Simulation summary

Compound & Symmetry & System & Theory & Remark & Result \\
\hline
Hf$_3$S$_4$Se$_2$ & - & atomically thin sheet, -1.5% biaxial strain in its plane & r2SCAN meta-GGA & - & hole conductivity effective mass (directional harmonic mean) 0.229 m_e; E$_{strain}$ 6.082 meV/atom; average in-plane stress (tensile positive) -1.623 N/m \\
W3MoSe4Te4 & Pm & +2.4% uniaxial strain along [100] & rev-vdW-DF2 & - & hole conductivity effective mass (directional harmonic mean) 1.226 m_e; E$_{strain}$ 5.535 meV/atom; stress along the uniaxial loading direction (positive for tension) 3.185 GPa \\
SrPbO2 & Pma2 & - & DFT (PBEsol) & - & hole conductivity effective mass (directional harmonic mean) 0.290 m_e \\
ordered W$_{0.5}$Mo$_{0.5}$Te$_2$ & - & atomically thin sheet, -1% biaxial strain in its plane & DFT (PBEsol) & - & hole conductivity effective mass (directional harmonic mean) 0.568 m_e; E$_{strain}$ 2.640 meV/atom; average in-plane stress (tensile positive) -1.168 N/m \\
Al$_6$P$_3$As$_2$Sb & P3m1 & - & DFT (PBE) & - & hole conductivity effective mass (directional harmonic mean) 0.281 m_e \\
AlB$_7$N$_8$ & Fmm2 & at 0.5 GPa & GFN1-xTB (tight binding) & doubtful & hole conductivity effective mass (directional harmonic mean) 1.025 m_e \\
ordered W$_{0.75}$Mo$_{0.25}$Se$_2$ & Pmm2 & -3% uniaxial strain along [010] & GFN1-xTB (tight binding) & - & hole conductivity effective mass (directional harmonic mean) 0.490 m_e; E$_{strain}$ 4.891 meV/atom; stress along the uniaxial loading direction (positive for tension) -3.018 GPa \\
SnHfSeS$_3$ & - & atomically thin sheet & r2SCAN meta-GGA & doubtful & hole conductivity effective mass (directional harmonic mean) 0.469 m_e \\
ordered Sc$_{0.5}$Ga$_{0.5}$N & P$\bar{4}$m2 & - & DFT (PBE) & - & hole conductivity effective mass (directional harmonic mean) 1.257 m_e \\
anatase-type SnO2 & I41/amd & - & r2SCAN meta-GGA & doubtful & hole conductivity effective mass (directional harmonic mean) 3.399 m_e \\
SnMg$_6$O$_7$ & R$\bar{3}$m & - & r2SCAN+rVV10 & - & hole conductivity effective mass (directional harmonic mean) 1.114 m_e \\
Si$_2$GeO$_6$ & C222 & +0.75% biaxial strain in the (001) plane & DFT (PBEsol) & doubtful & hole conductivity effective mass (directional harmonic mean) 2.829 m_e \\
ordered Ga$_{1.5}$Al$_{0.5}$O$_3$ & Cm & -1.5% biaxial strain in the (001) plane, other dimensions held & DFT-LDA & - & hole conductivity effective mass (directional harmonic mean) 2.815 m_e \\
AlGa$_3$P$_3$Sb & Pmm2 & - & r2SCAN+D3(BJ) & doubtful & hole conductivity effective mass (directional harmonic mean) 0.236 m_e \\
MnBiS2Cl & C2/m & +3% biaxial strain in the (001) plane, other dimensions held & DFT (PBEsol) & - & hole conductivity effective mass (directional harmonic mean) 0.574 m_e; maximum site-projected spin moment 4.280 Bohr magnetons; E$_{strain}$ 11.90 meV/atom; direction-averaged in-plane stress σ$_{ip}$ (positive for tension) 2.992 GPa \\
Al$_3$Sc$_2$B$_3$N$_8$ & Pm & at 2 GPa & r2SCAN meta-GGA & - & hole conductivity effective mass (directional harmonic mean) 1.354 m_e \\